Calculated properties

With r²SCAN, we obtain for the (010) surface of orthorhombic Cu2GeSe3 in Imm2 (11.7 Å film) a work function of 4.78 eV.
Calculations on Cu8Rh(110) in I4/mmm (film thickness 10.7 Å) with PBEsol yield a work function of 4.68 eV.
Calculations on a 2D sheet of Nb2PdTe6 in C2/m (2 monolayers) with optB88-vdW yield a work function of 4.90 eV.
With PBEsol, we obtain for the (100) facet of platinum monoboride (PtB) in I4/mmm (film thickness 3.8 Å) a work function of 5.20 eV.
With HSE06, we obtain for the (001) surface of Zr2Ti3C5 in Immm (7.9 Å film) a work function of 3.36 eV.
With r²SCAN, we obtain for a sheet of Mn2Ga2Se5 in P-3m1 (2 layers) (remark: not the ground state) a work function of 4.04 eV.
Calculations on NiPt4Fe4(100) in I4/mmm (film thickness 12.1 Å) with HISS yield a work function of 4.49 eV.
With MGGAC, we obtain for a (100) film of LaPtAuAl2 (about 9 Å thick (on the ordered crystal's own axes)) a work function of 3.95 eV.